First-principles data

[r²SCAN+SOC] CaZn₂GaAl (I4̄m2, #119), (100) surface, 4.1 Å thick (remark: doubtful: it includes the strain energy of another functional's geometry): surface energy = 1.06 J/m²
[LDA] super-Cmcm indium antimonide, Se at the Sb position (6-fold site), 1 out of 12 (remark: doubtful): density of states within about 0.4 eV of the Fermi level = 0.368 states/eV per atom
[r²SCAN] Sr₃Fe₂PbO₉ (P3̄m1, #164): density of states within about 0.4 eV of the Fermi level = 0.098 states/eV per atom, spin polarisation near the Fermi level = 78.97 %, largest spin moment on one atom = 3.433 μB
[r²SCAN] MgHfRh₄Zn₂ (P4/mmm, #123): density of states within about 0.4 eV of the Fermi level = 0.365 states/eV per atom